At the r2SCAN+rVV10 level, C9H10NO9Tb (P-1) shows an energy separation between the two highest valence bands of 0.10 eV. According to r2SCAN+rVV10, Cl6 In1 K2 Pm1 (R3) has an energy separation between the two highest valence bands of 1.79 eV.